Simulation summary

| Crystal | Symmetry | Theory | Formation energy [eV/atom] |
|---|---|---|---|
| orthorhombic AlInPBi | Pmm2, #25 | LDA | -0.08 |